Al2Cu3Ag3 in R-3m
functional: MACE-MPA-0 (machine-learned potential)
shear modulus (Hill average): 23.51 GPa
Young's modulus (Hill average): 65.78 GPa
elastic constant C11: 177.5 GPa
elastic constant C12: 81.61 GPa
elastic constant C13: 67.47 GPa
elastic constant C33: 192.2 GPa

AlCu2Mo in P4/mmm
functional: MACE-MPA-0 (machine-learned potential)
shear modulus (Hill average): 56.63 GPa
Young's modulus (Hill average): 153.7 GPa
elastic constant C11: 259.6 GPa
elastic constant C12: 164.3 GPa
elastic constant C13: 164.7 GPa
elastic constant C33: 171.6 GPa

h-WO3 in P6/mmm
functional: GGA-PBEsol
shear modulus (Hill average): 116.3 GPa
Young's modulus (Hill average): 288.6 GPa
elastic constant C11: 388.5 GPa
elastic constant C12: 91.51 GPa
elastic constant C13: 32.36 GPa

Pd2BaP2 in I4/mmm, starting from the I4/mmm structure
functional: MACE-MPA-0 (machine-learned potential)
shear modulus (Hill average): 34.03 GPa
Young's modulus (Hill average): 91.47 GPa
energy relative to the P4/mmm structure: 49.51 meV/atom
Poisson's ratio (Hill average): 0.344
longitudinal speed of sound in a polycrystal: 4.493 km/s
transverse speed of sound in a polycrystal: 2.191 km/s

AgSi4 in Fmmm
functional: PET-MAD-S 1.6 (machine-learned potential)
shear modulus (Hill average): 25.97 GPa
Young's modulus (Hill average): 71.24 GPa
highest zone-centre vibration of the computed cell: 469.9 cm⁻¹
Poisson's ratio (Hill average): 0.372
longitudinal speed of sound in a polycrystal: 5.571 km/s
transverse speed of sound in a polycrystal: 2.518 km/s

InAlGaP3 in P3m1
functional: PET-MAD-S 1.6 (machine-learned potential)
shear modulus (Hill average): 40.08 GPa
Young's modulus (Hill average): 101.7 GPa
elastic constant C11: 133.6 GPa
elastic constant C12: 46.34 GPa
elastic constant C13: 38.19 GPa
elastic constant C33: 148.9 GPa

AgSrSH in P4/nmm
functional: SevenNet-0 (machine-learned potential)
remark: doubtful: it relaxed to a cell whose proportions differ from the given one's by over 8%
shear modulus (Hill average): 19.92 GPa
Young's modulus (Hill average): 52.91 GPa
elastic constant C11: 93.47 GPa
elastic constant C12: 44.51 GPa
elastic constant C13: 41.84 GPa
elastic constant C33: 49.41 GPa

Ga4TeSeS2 in P3m1
functional: PBE+D3(BJ)
shear modulus (Hill average): 20.25 GPa
Young's modulus (Hill average): 50.03 GPa
elastic constant C11: 92.39 GPa
elastic constant C12: 26.26 GPa
elastic constant C13: 11.10 GPa
elastic constant C33: 36.27 GPa